| crystal | symmetry | system | functional | result |
|---|---|---|---|---|
| In2GeHfO7 | #8 | +3% biaxial strain in the (001) plane | MACE-MPA-0 (machine-learned potential) | average volume per atom 15.0 Å³ per atom |
| cubic perovskite calcium hafnate | #221 | - | PET-OMAD-S (machine-learned potential) | average volume per atom 13.4 Å³ per atom |
| Ti3Mo4 | #12 | - | r²SCAN | mass per unit volume 7.879 g/cm3; mean nearest-neighbour distance 2.669 Å; unit-cell parameter a 10.05 Å; unit cell dimension b 3.152 Å; c lattice constant 7.094 Å; β (conventional cell) 98.58 ° |
| aluminum phosphide | #187 | - | rev-vdW-DF2 | electronic DOS in a window of about ±0.2 eV centered on the Fermi energy 0.154 states/eV per atom; mean Fermi speed 4.006 10⁵ m/s; VRH shear modulus G 7.59 GPa; E_Hill 21.71 GPa; C11 150.0 GPa; C12 147.3 GPa |